compound & symmetry & system & experiment & functional & remark & result \\
\hline
ZrNi2As2 & I4/mmm & on the lattice of ZrNi2P2 & - & GGA-PBEsol & - & DOS near E$_{F}$ (about ±0.2 eV) 0.388 states/eV per atom \\
TaCo$_{2}$In & P4/mmm & - & - & PET-OMat-S (machine-learned potential) & - & lowest zone-centre optic mode frequency (negative when imaginary) 92.42 cm-1 \\
HfZrTaS$_{6}$ & P3m1 & - & - & r2SCAN+D3(BJ) & - & cell volume per atom 21 Å³ per atom \\
ZrHf$_{4}$Co & P4/mmm & - & - & PBEsol+DMFT & - & long-time d-shell moment in the paramagnet (maximum over sites) 0.422 μB; largest instantaneous d-shell moment m$_{inst}$ 1.472 μB; m*/m$_{band}$ 1.196 \\
Cr$_{3}$RuAl$_{4}$ & P4/mmm & - & - & PET-OMat-S (machine-learned potential) & - & cell volume per atom 14 Å³ per atom \\
Mg2HgZn2Te5 & I-4m2 & - & - & HSE06 hybrid DFT & - & volumetric mass density 5.274 g/cm³; mean nearest-neighbor separation 2.727 Å; cell parameter a 4.481 Å; cell length c 31.93 Å; average nearest-neighbor distance at the 4-coordinate Hg site 2.823 Å \\
BaNa$_{2}$HfSe$_{4}$ & I-42m & - & - & DFT-LDA & - & calculated direct band gap 2.277 eV \\
TiSb$_{3}$P & Pm & uniaxial strain ε = +3% along [010] & - & HSE06 hybrid DFT & - & DOS near E$_{F}$ (about ±0.2 eV) 0.498 states/eV per atom; strain energy per atom 4.163 meV/atom; σ$_{uniaxial}$ (tensile > 0) 0.210 GPa \\
Ca3Ga & P4/mmm & - & - & GGA-PBEsol & - & cell volume per atom 32 Å³ per atom \\
anatase TiO$_{2}$ & I4$_{1}$/amd & under biaxial strain of -1% in the (001) plane & - & GGA-PBEsol & - & strain energy per atom 2.022 meV/atom; mean in-plane normal stress in the tension-positive convention -2.730 GPa \\
HgZnSe$_{2}$ & P6$_{3}$mc & - & - & HSE06 hybrid DFT & - & calculated direct band gap 0.471 eV \\
PtAu$_{15}$ & P-6m2 & - & - & SevenNet-l3i5 (machine-learned potential) & - & lowest zone-centre optic mode frequency (negative when imaginary) 24.01 cm-1 \\
GdCoGe3 & I4mm & - & - & GGA-PBEsol & - & magnetic moment per atom 1.4 μ_B/atom \\
YCoZn$_{4}$ & F-43m & P = 2.5 GPa & - & HSE06 hybrid DFT & - & calculated E$_{gap}$ 0.0 eV \\
Cs2UI6 & P-3m1 & - & - & GGA-PBEsol & doubtful & DOS near E$_{F}$ (about ±0.2 eV) 1.235 states/eV per atom; spin polarisation in the vicinity of the Fermi level 100 % \\
SeO$_{2}$ & Pmc2$_{1}$ & - & - & DFT-LDA & - & calculated E$_{gap}$ 3.6 eV \\
C$_{2}$H$_{12}$F$_{6}$N$_{6}$Ti & C2/m & - & - & r2SCAN0 & - & calculated E$_{gap}$ 5.5 eV \\
CdHg$_{3}$Zn$_{4}$Se$_{8}$ & P3m1 & under biaxial strain of -0.8% in the (10-10) plane & - & Stillinger-Weber (force field) & - & strain energy per atom 1.026 meV/atom; mean in-plane normal stress in the tension-positive convention -0.808 GPa \\
Rb$_{2}$CaMgBi$_{2}$ & P-4m2 & - & - & DFT-LDA & - & cell volume per atom 36 Å³ per atom \\
Bi$_{6}$WO$_{12}$ & R-3 & - & - & PET-OMat-S (machine-learned potential) & - & bulk modulus B$_{0}$ 74 GPa \\
Hf$_{2}$CoMg & F-43m & - & - & GGA-PBEsol & - & volumetric mass density 10.51 g/cm³; mean nearest-neighbor separation 2.827 Å; cell parameter a 6.528 Å; average nearest-neighbor distance at the 8-coordinate Hf site 2.827 Å \\
Li3GaN2 & Ia-3 & -2% biaxial strain in the (110) plane & unstrained Li3GaN2 (Ia-3): optical gap 4.15 eV (optical absorbance) & DD-RSH-CAM+SOC & - & calculated direct band gap 4.516 eV \\
CN6O & Pnma & at 3 GPa & - & r2SCANh & - & calculated E$_{gap}$ 4.4 eV \\
In$_{5}$P$_{2}$As$_{3}$ & I-4m2 & under biaxial strain of +1.6% in the (110) plane & - & GFN1-xTB (tight binding) & - & cell volume per atom 28 Å³ per atom \\